{"compound": "the aqueous cleavage of the Si-N bond of SiCl(OH)2-NHSiH3 (a cluster model of nitride with leftover Cl) by water", "system": "3 further explicit waters, in pure water, associative path", "method": "DLPNO-CCSD(T)/CBS//B3LYP-D4 plus ωB97M-V/SMD solvation", "remark": "this method missed its lab check", "free energy of the product complex with respect to the isolated reactants at 25 °C [kJ/mol]": -17.5}
{"compound": "isolated Ta atom on substrate-free 1H-WSe₂ single layer with a same-side Se vacancy pair on nearest-neighbour sites of the upper face", "method": "r²SCAN+rVV10", "remark": "not checked against measurements; from below, a trap on the path costs more to leave; assumes that the spin changes freely", "activation energy for passing through the sheet from above, starting from the landing site [eV]": 4.76, "crossing barrier from the lower face to the upper face, with the landed adatom as initial state [eV]": 0.08}
{"compound": "Si₃₀C₁₀O₅₅H₃₀ model of organosilicate glass (SiCOH) with a methyl-to-silicon ratio of 1:3", "system": "one NO molecule, at one cell's lowest site, centred 2.65 Å from the nearest atom of the undisturbed glass, closest contact O to H 2.68 Å, at rest", "method": "r²SCAN+rVV10", "remark": "the glass is a bond-switching model; the search can miss sites where the gas takes an electron or reacts", "maximum guest harmonic frequency in the frozen-host approximation [cm^-1]": 1980, "rigid-host harmonic frequency ω of guest mode 2 (in descending order of frequency) [cm^-1]": 130, "ω_harm of the guest (3rd highest mode, fixed host) [cm^-1]": 90, "4th highest harmonic frequency of the guest (host atoms fixed) [cm^-1]": 80, "5th highest harmonic frequency of the guest (host atoms fixed) [cm^-1]": 50}
{"compound": "zincblende indium monophosphide", "system": "beryllium dopant on an indium site (BeIn), charge -1, no free-carrier scattering", "method": "PBEsol (partly with r²SCAN force constants) + T-matrix and Boltzmann transport", "remark": "the same calculation in r2SCAN missed its lab check on dopants that give free carriers; the defect's scattering is probably a little low", "critical defect concentration for a 10% drop in κL at 300 K [cm⁻³]": 7e+18, "critical defect concentration for a 50% drop in κL at 300 K [cm⁻³]": 9.9e+19}
{"compound": "elemental tantalum (Ta)", "space_group": "Im3̄m, cubic", "system": "substitutional copper (CuTa)", "method": "LAK + defect scattering theory", "dilute-limit defect resistivity per at.% [μΩ cm per at.%]": 5.15}
{"compound": "gaseous NiHF", "system": "name: fluorohydridonickel", "method": "CCSD(T)//ωB97X-D3(BJ)", "remark": "not checked against measurements", "adiabatic ionization energy (AIE) including structural rearrangement of the cation [eV]": 7.96, "vertical electron affinity EA_v [eV]": 1.99, "EA_ad [eV]": 2.05, "VDE (anion) [eV]": 2.16}
{"compound": "C40 tantalum disilicide", "method": "RPBE", "remark": "not checked against measurements", "square of the intraband plasma energy along the a axis [eV²]": 10.3, "cc component of the squared intraband plasma frequency, (ħω_p,cc)² [eV²]": 15.9}
{"compound": "the gas-phase dissociative electron attachment e⁻ + RhOCl → RhCl⁻ + O", "method": "ωB97M-V//ωB97X-D3(BJ)", "remark": "not checked against measurements; unsure, as CCSD(T) disagrees; spin-contaminated", "thermochemical threshold Eth(0 K) [eV]": 2.02}
{"compound": "body-centered cubic wolfram", "system": "substitutional phosphorus (PW)", "method": "DFT (PBEsol)", "remark": "this method missed its lab check", "formation energy change ΔE_form for a -1.5% hydrostatic change in cell volume [meV]": -122, "formation energy change ΔE_form for a +1.5% hydrostatic change in cell volume [meV]": 108, "change in defect formation energy at -2% biaxial strain in the (110) plane [meV]": -266, "change in defect formation energy at +2% biaxial strain in the (110) plane [meV]": 94, "strain-induced shift in formation energy, uniaxial stress along [100], ε = -1% [meV]": -47, "strain-induced shift in formation energy, uniaxial stress along [100], ε = +1% [meV]": 22}
{"compound": "one Ir atom on free-standing monolayer InSe with one Se vacancy in the upper face", "system": "at its deepest site", "method": "r²SCAN+rVV10", "net magnetic moment (spin) [μ_B]": 1}
{"compound": "the aqueous cleavage of the Si-O bond of Si(OH)F2-OSi(OH)3 (a cluster model of SiO2) by water", "system": "3 further explicit waters, in pure water, associative path", "method": "r²SCAN-D4/SMD//B3LYP-D4", "remark": "this method missed its lab check", "relative free energy ΔG of the adduct INT3 at 25 °C with the separated reactants as reference [kJ/mol]": 25.7, "TS4 Gibbs energy ΔG referenced to the separate reactants at 25 °C (Si–O bond rupture) [kJ/mol]": 31.6, "free energy of the product complex with respect to the isolated reactants at 25 °C [kJ/mol]": 3.8}
{"compound": "B19′ CuZr", "system": "r2SCAN structure, axes a < b < c", "method": "HSE06 hybrid DFT", "remark": "the lattice has imaginary phonons at 295 K in one or more functionals", "ρλ product (constant mean free path, from the direction-averaged conductivity) [×10⁻¹⁶ Ω m²]": 16.7}